Simulation summary

According to CCSD(T)//ωB97X-D3(BJ), gaseous Si(SiH3)Cl2 (name: dichloro(silyl)silicon) (remark: not checked against measurements) has a vertical ionization potential of 8.24 eV, a vertical electron affinity EA_v of 1.68 eV, an adiabatic electron affinity of 2.48 eV and a vertical electron detachment energy of the anion of 3.13 eV.
According to B2GP-PLYP-D3(BJ)//ωB97X-D3(BJ), gaseous GeMeF (name: fluoro(methyl)germanium) (remark: not checked against measurements) has a vertical ionization potential of 9.27 eV, a first adiabatic ionization energy of 8.98 eV, a vertical electron affinity EA_v of 0.48 eV, an adiabatic electron affinity of 0.61 eV and a vertical electron detachment energy of the anion of 0.71 eV.
At the B2GP-PLYP-D3(BJ)//ωB97X-D3(BJ) level, gaseous FeBr2(CO) (name: dibromo(carbonyl)iron) (remark: not checked against measurements) shows a vertical ionization potential of 9.43 eV and a first adiabatic ionization energy of 9.22 eV.
At the r2SCAN-D4//ωB97X-D3(BJ) level, gaseous iPrCpH (name: 1-isopropylcyclopentadiene) (remark: this method's mean absolute error is over its lab check's limit) shows a vertical ionization potential of 7.81 eV.
At the PBE0-D3(BJ)//ωB97X-D3(BJ) level, gaseous P(OMe)2 (name: dimethoxophosphorus) (remark: not checked against measurements) shows a vertical ionization potential of 7.68 eV, a first adiabatic ionization energy of 6.58 eV, a vertical electron affinity EA_v of 0.20 eV, an adiabatic electron affinity of 0.49 eV and a vertical electron detachment energy of the anion of 0.71 eV.
At the PBE0-D3(BJ)//ωB97X-D3(BJ) level, gaseous HOF (name: hypofluorous acid) (remark: not checked against measurements) shows a vertical ionization potential of 12.79 eV, a first adiabatic ionization energy of 12.41 eV, an adiabatic electron affinity (anion is a weakly bound complex of fragments) of 2.81 eV and an anion vertical detachment energy (anion consists of loosely bound fragments) of 4.61 eV.
At the ωB97M-V//ωB97X-D3(BJ) level, gaseous NBr (name: nitrogen monobromide) (remark: not checked against measurements; spin-contaminated) shows a vertical ionization potential of 10.69 eV and an anion vertical detachment energy (anion consists of loosely bound fragments) of 3.19 eV.
At the PBE0-D3(BJ)//ωB97X-D3(BJ) level, gaseous TiCl4(OMe2) (name: tetrachloro(dimethyl ether)titanium) (remark: not checked against measurements) shows a vertical ionization potential of 10.40 eV, a first adiabatic ionization energy of 9.52 eV, a vertical electron affinity EA_v of 2.15 eV, an adiabatic electron affinity of 2.67 eV and a vertical electron detachment energy of the anion of 3.07 eV.
According to ωB97M-V//ωB97X-D3(BJ), gaseous SiH2(iBu) (name: dihydrido(isobutyl)silicon) (remark: not checked against measurements) has a vertical ionization potential of 7.76 eV, a first adiabatic ionization energy of 6.63 eV, a vertical electron affinity EA_v of 0.68 eV and a vertical electron detachment energy of the anion of 1.79 eV.
According to CCSD(T)//ωB97X-D3(BJ), gaseous BH2(SiMe3) (name: (trimethylsilyl)borane) (remark: not checked against measurements) has a vertical ionization potential of 9.81 eV, an adiabatic ionisation energy to the rearranged cation of 8.39 eV, a vertical electron affinity EA_v of 0.38 eV, an adiabatic electron affinity of 0.68 eV and a vertical electron detachment energy of the anion of 0.81 eV.
At the r2SCAN-D4//ωB97X-D3(BJ) level, gaseous SiFBr3 (name: tribromofluorosilane) (remark: this method's mean absolute error is over its lab check's limit) shows a vertical ionization potential of 10.36 eV.
According to B2GP-PLYP-D3(BJ)//ωB97X-D3(BJ), gaseous GaCl(NH2)2 (name: diamidochlorogallium) has a vertical ionization potential of 9.59 eV.
According to r2SCAN-D4//ωB97X-D3(BJ), gaseous GeMe(OMe)3 (name: trimethoxy(methyl)germane) (remark: not checked against measurements) has a vertical ionization potential of 9.10 eV and a first adiabatic ionization energy of 8.91 eV.
At the r2SCAN-D4//ωB97X-D3(BJ) level, gaseous TiOBr (name: bromooxotitanium) (remark: not checked against measurements) shows a vertical ionization potential of 8.33 eV, a first adiabatic ionization energy of 7.77 eV, a vertical electron affinity EA_v of 1.53 eV and an adiabatic electron affinity of 1.67 eV.
According to r2SCAN-D4//ωB97X-D3(BJ), gaseous SiF3(NH3) (name: amminetrifluorosilicon) (remark: not checked against measurements) has a vertical ionization potential of 8.24 eV, a first adiabatic ionization energy of 5.63 eV, a vertical electron affinity EA_v of 0.49 eV, an adiabatic electron affinity (anion is a weakly bound complex of fragments) of 1.95 eV and an anion vertical detachment energy (anion consists of loosely bound fragments) of 3.20 eV.
According to B2GP-PLYP-D3(BJ)//ωB97X-D3(BJ), gaseous VO(NH2) (name: amidooxovanadium) (remark: not checked against measurements) has a vertical ionization potential of 8.36 eV, a vertical electron affinity EA_v of 1.07 eV, an adiabatic electron affinity of 1.18 eV and a vertical electron detachment energy of the anion of 1.20 eV.